1. NH2⁻ + MoCl2 fragmentation channel in DEA to gaseous MoCl2(NH2): ωB97M-V//ωB97X-D3(BJ) (remark: not checked against measurements) thermochemical threshold at 0 K 2.96 eV
2. an O vacancy with 2 N in place of 2 O beside it near the interface of amorphous HfO2 on amorphous InGa3Zn2O8, 0.7 Å into the amorphous InGa3Zn2O8 from interface 1: HISS (remark: one site in one model; the glass itself may hold the carrier; the defect moves or rebonds away from this site; includes a wider rearrangement of the stack; the same calculation in HSE06 missed its lab check) E(+3/+2) − EV, with EV of amorphous InGa3Zn2O8 2.84 eV, E(+3/0) − EV, with EV of amorphous InGa3Zn2O8 2.86 eV, E(+2/0) − EV, with EV of amorphous InGa3Zn2O8 2.86 eV
3. amorphous InGaZnO4 (a-InGaZnO4), In atom (bonded to 5 O; 3.79 Å from the defect) at an O vacancy holding two H (charge +2; as one H on metal and a hydroxyl; the missing O was bonded to 2 In and 1 Zn; nearest metals In at 2.0 Å, In at 2.3 Å, Zn at 2.7 Å, Ga at 3.4 Å and Ga at 3.6 Å): LAK on r²SCAN geometries (remark: such values missed their lab check, which had only other elements; a learned potential made the glass; the structure isn't a minimum in HSE06) ¹¹⁵In nuclear quadrupole coupling constant (C_Q) 214 MHz
4. dissociative electron capture by gaseous OsS2 to give OsS + S⁻: CCSD(T)//ωB97X-D3(BJ) (remark: not checked against measurements; some of this molecule's thresholds have a large triples correction) thermochemical threshold at 0 K 2.87 eV
5. monoclinic WO3 (P21/c), substitutional antimony on the tungsten site: DD-RSH-CAM (remark: this method missed its lab check) charge-state transition level (0/−) referenced to the VBM 1.81 eV, charge-state transition level (0/−) under the CBM 2.08 eV, charge-state transition level (−/2−) referenced to the VBM 3.22 eV, charge-state transition level (−/2−) under the CBM 0.67 eV
6. proton bound to O at the 180° domain wall on (100) in tetragonal PbTiO3, a and b constrained to SrTiO3 substrate values, total defect charge q = +1, defect at x, y, z = (0, 0.5, 0.5) in the non-polar parent phase cell, one per 65 Å² of wall area, no bowing or kinks during wall motion: r²SCAN+rVV10 (remark: not checked against measurements; uncorrected for its images' field, which can attract the wall) easier-direction activation barrier for a domain-wall step across the defect 0.262 eV, energy barrier for the DW to step through the point defect, hard direction of motion 0.425 eV, Ea for domain-wall motion past the defect (overall, easy direction) 0.524 eV, maximum cumulative energy rise as the domain wall passes the defect, harder direction 0.527 eV
7. Ta(CH3C(CH2)(CH3)N) adspecies on the Al-terminated (110) surface of Al3Ta: rev-vdW-DF2 (remark: this method missed its lab check) E_form using solid Ta and CH4, NH3 and H2 gases as references 3.54 eV
8. Cl atom loss from gaseous CFCl to form CF: CCSD(T)//ωB97X-D3(BJ) (remark: not checked against measurements) bond dissociation energy (BDE) at 0 K 3.37 eV
9. fluorine-on-oxygen substitutional defect in amorphous indium-gallium-zinc oxide (In:Ga:Zn molar ratio of 3:2:1), original local environment of the O site: 1 Ga at 1.87 Å, 2 Zn at 2.04 and 2.09 Å, 1 In at 2.10 Å: DD-PBE0 (remark: a learned potential made the glass; not checked against measurements; one site in one model) charge-state transition level (+/−) under the CBM -0.62 eV
10. CHCHCH* on Al/Ni-terminated NiAl(110): rev-vdW-DF2 net charge of the adsorbed species by Bader analysis -1.63 e, adsorbate-induced work function change, one adsorbate per 0.94 nm² -0.39 eV, highest adsorbate normal-mode frequency (harmonic approximation) 2975 cm^-1
11. NO(ads) layer on hex-MoSi2(10-11) (Si-term.), surface cell area 1.07 nm²: RPBE//rev-vdW-DF2 (remark: not checked against measurements; the surface itself rearranges; at best metastable in rev-vdW-DF2) mean energy of adsorption per adsorbed species at 4.7 nm⁻² (more negative = stronger binding, zero = unbound) -1.45 eV, mean energy of adsorption per adsorbed species at 6.6 nm⁻² (more negative = stronger binding, zero = unbound) -1.23 eV, mean energy of adsorption per adsorbed species at 7.5 nm⁻² (more negative = stronger binding, zero = unbound) -1.14 eV, mean energy of adsorption per adsorbed species at 9.4 nm⁻² (more negative = stronger binding, zero = unbound) -1.01 eV
12. the gas-phase dissociative electron attachment e⁻ + Co2(CO)8 → Co(CO)4⁻ + Co(CO)4: PBE0-D3(BJ)//ωB97X-D3(BJ) (remark: not checked against measurements) thermochemical threshold at 0 K -1.69 eV
13. Bi at the Cu(111)/TiN(111) coincidence interface with Ti-terminated TiN, interfacial solute density of one atom per 0.66 nm², 4:3 surface cells in coincidence at 30°, TiN side strained by -2.4% and -2.4%: GGA-PBEsol (remark: not checked against measurements; an idealized interface, with no sites tried inside the TiN) E_seg at the most favorable segregation site, relative to a substitutional site in bulk Cu (negative if bound) -0.43 eV
14. cyclo[C(CH2CH3)CH2CH2CH2CH2CH] adsorbed on Ru(10-15): detailed balance with unit sticking on rev-vdW-DF2 (remark: this method missed its lab check on binding energies) log₁₀ of the desorption rate coefficient in s⁻¹ at 200 °C -4.7, log₁₀ of the desorption rate coefficient in s⁻¹ at 300 °C -0.7, log₁₀ of the desorption rate coefficient in s⁻¹ at 400 °C 2.1
15. a-InGaO (In:Ga = 1:5), O atom (neighbours Ga at 1.81 Å (which has 4 O), Ga at 1.92 Å (3 O), In at 2.12 Å (5 O); 2.17 Å from the defect) at an O vacancy (charge 0; the missing O was bonded to 4 Ga; nearest metals Ga at 1.3 Å, Ga at 1.6 Å, Ga at 2.3 Å, Ga at 2.3 Å and Ga at 3.4 Å): HSE06 ΔSCF on r²SCAN geometries (remark: not checked against measurements; a learned potential made the glass) O 1s core-level binding energy shift relative to the O average in the defect-free film -0.02 eV
16. cubic AlAs, substitutional fluorine on the arsenic site, off-centre F configuration, q = +2, n_def = 1 × 10^20 cm^-3, phonon–electron scattering omitted: HSE06 (partly with r²SCAN force constants) + T-matrix and Boltzmann transport (remark: the same calculation in r2SCAN missed its lab check on dopants that give free carriers; the defect's scattering is probably a little low) κ_lat at 300 K with the defect modeled as a pure force-constant perturbation 24.6 W/(m·K)
17. hexagonal TaN (P-6m2), cleavage along the (11-20) plane, isostructural with WC, separated along a stepped surface, in-plane cell edges 2.88 and 10.17 Å: PBEsol on rescaled r²SCAN geometries (remark: not checked against measurements) relaxed work of separation W_sep for the lowest-energy structure found with r2SCAN (both surfaces combined) 6.63 J/m²
18. homogeneous gas reaction in which WCl5 and Zn(C2H5)2 swap ligands to yield W(C2H5)Cl4 and Zn(C2H5)Cl: r²SCAN-D4//ωB97X-D3(BJ) (remark: not checked against measurements; strong spin-orbit coupling is left out) ΔH‡ (298 K, doublet path, vs. separated reactants) -24.5 kJ mol⁻¹
19. α-cristobalite SiO2(101) with a surface fluorine density of 4.9 nm⁻², etch step (*O)3SiF + CF2(g) → (*O)2SiF-CF2-*O (CF2 inserting into the Si-O back bond), 1.63 nm² surface cell: RPBE//r²SCAN+rVV10 (remark: r2SCAN+rVV10 missed its lab check on barriers) reaction barrier measured from the adsorbed initial state 0.76 eV, ETS (relative to separated reactants) 0.83 eV, activation energy of the reverse reaction 0.77 eV, overall barrier height (largest energy of any state relative to any preceding state) 0.83 eV
20. Al cluster with 5 atoms on Ta(110), lowest-energy structure found, unreacted with the surface: RPBE (remark: the same calculation in r2SCAN+rVV10 missed its lab check) binding energy per atom relative to isolated adatoms (positive = bound) 0.32 eV, adatom detachment energy (one atom, final state an isolated adatom) 0.42 eV, energy per atom above the bulk-metal reference -0.47 eV, Eb/n relative to isolated gas-phase atoms (positive = bound) 3.62 eV, reaction energy for dissociation into adsorbed fragments of 3 and 2 atoms 0.61 eV
21. Sr-Sn co-doped wurtzite AlN with 4.17% Sr and 4.17% Sn on the cation sites, zero stress, single Al44Sr2Sn2N48 SQS, monodomain state: GGA-PBEsol (remark: not checked against measurements) e33 piezoelectric coefficient 1.60 C/m2, e31 piezoelectric coefficient -0.59 C/m2, e15 piezoelectric coefficient -0.39 C/m2, e31,f -1.12 C/m2
22. amorphous SiO2 containing one OH for every six silicon atoms (simulated as Si36O75H6), one NH3 molecule, bottleneck geometry for a single cell: centre to nearest atom of the empty glass 0.6 Å, shortest guest–glass separation H···O 2.01 Å: r²SCAN+rVV10 (remark: not checked against measurements; the glass is a bond-switching model; what the saddle joins is unconfirmed; the barrier is only a lower bound for its path; a lower path may be missing) permeation barrier (highest point on the lowest-barrier path through the glass, relative to the free gas) 0.47 eV, migration energy Em (deepest site to the peak of the lowest-barrier path across the glass) 1.34 eV, zero-point vibrational energy correction to the permeation barrier height 0.16 eV
23. reaction Ir(cod)(Cp)* + O* → Ir(cyclo[CCH2CH2CHCHCH2CH2CH])(Cp)* + OH* on Ir(111), cod: 1,5-cyclooctadiene: RPBE//rev-vdW-DF2 (remark: a lower path, on which other bonds change too, may exist) energy barrier measured from the isolated adsorbed reactants 1.04 eV
24. cubic Cu (Fm-3m), randomly distributed substitutional P on Cu sites, 12.0 defects per 100 lattice sites, static lattice, directionally averaged: PBEsol + Kubo-Greenwood (remark: not checked against measurements) electrical resistivity in the T → 0 limit 63.3 μΩ-cm, residual resistivity per unit defect concentration 5.3 μΩ cm per % of sites
25. HCl-assisted H2O2 oxidation of the Si-Si bond of the Si model cluster Si(SiH3)F2-SiH3 in aqueous solution, 3 additional explicit water molecules, 1 M preassociated etchant, stepwise oxidation: ωB97M-V/SMD//B3LYP-D4 (remark: this method missed its lab check; the change with temperature is unreliable) overall free-energy barrier ΔG‡ (80 °C, largest climb from the reactants or any earlier minimum) 87.1 kJ mol⁻¹, log10 k (Eyring, per bond, k in s⁻¹, 80 °C, 1 M preassociated etchant) 0.0
26. monoclinic HfO2 (P21/c), tantalum at an interstitial site: r²SCAN (remark: the spin is unsure; a lower state may be missing) number of singly occupied orbitals in the +5 charge state 0.0, number of singly occupied orbitals in the +4 charge state 1, number of singly occupied orbitals in the +2 charge state 1, number of singly occupied orbitals in the +1 charge state 0.0, number of singly occupied orbitals in the 0 charge state 1, number of singly occupied orbitals in the -1 charge state 0.0
27. α-AlF3(01-12) at the pentacoordinated surface site, ligand transfer F* + SiCl4 → Cl* + SiFCl3, which hands Cl to a top Al atom (originally bonded to 5 F), 1.92 nm² surface cell: rev-vdW-DF2//r²SCAN+rVV10 (remark: not checked against measurements) adsorption energy of the unreacted molecule (negative = exothermic) -0.52 eV, reaction energy with products still adsorbed, relative to the separated reactants -0.31 eV
28. polar o-phase (Pca21) Hf0.5Zr0.5O2 (111) layer between two grounded Pd (111) contacts, thickness = 6 cation planes, ordered alloy configuration, misfit strain applied to the fcc Pd electrodes, abrupt interfaces and a single domain assumed, polarization w.r.t. nonpolar cubic fluorite: TASK on r²SCAN+rVV10 geometries (remark: the same calculation in HSE06 missed its lab check) electron barrier height for polarization directed away from the interface 2.77 eV, Φn (P pointing toward the interface) 2.59 eV, Schottky barrier for holes ΦBp (P away from the contact) 2.55 eV, p-type SBH (polarization into the interface) 2.73 eV
29. amorphous In-Ga oxide (In:Ga = 1:1), Ga atom (neighbours O at 1.86, 1.88 and 1.90 Å; nearest metal Ga at 3.11 Å; 1.95 Å from the defect) with the most spin in its sphere at an O vacancy (charge +1; the missing O was bonded to 3 Ga; nearest metals Ga at 1.8 Å, Ga at 2.0 Å, Ga at 2.5 Å, In at 3.4 Å and Ga at 3.9 Å): LAK on r²SCAN geometries (remark: a learned potential made the glass; it may ionize in a larger cell; this form is never the stable one in HSE06) s contribution to the local spin moment in the PAW sphere 0.159 electrons, p-electron spin moment of the atom within its PAW sphere 0.107 electrons, d spin density integrated over the atom's PAW sphere -0.002 electrons
30. Σ33 (714)[11-2] symmetric tilt grain boundary in CsCl-type RhAl: r²SCAN smallest distance between two Al atoms 2.59 angstrom, minimum Al-Rh distance 2.39 angstrom, smallest distance between two Rh atoms 2.59 angstrom
31. pre-reactive complex of the abstraction HfCl4 + SiCl3 → HfCl3 + SiCl4 in the gas phase, doublet spin state: ωB97X-D3(BJ) Hf–Cl distance (bond broken in the reaction) 2.33 angstrom, Hf-Cl MBO (bond broken on reaction) 1.12, r(Si–Cl) for the bond made in the reaction 3.34 angstrom, Mayer bond order of the new Si–Cl bond made by the reaction 0.04
32. amorphous In2O3 (a-In2O3), In atom (bonded to 5 O; 3.10 Å from the defect) at interstitial H (charge +1; as a hydroxyl; nearest metals In at 2.6 Å, In at 2.6 Å, In at 2.7 Å, In at 3.1 Å and In at 3.3 Å): r²SCAN (remark: such values missed their lab check, which had only other elements; a learned potential made the glass) ¹¹⁵In nuclear quadrupole coupling constant (C_Q) 185 MHz, quadrupolar asymmetry parameter ηQ 0.49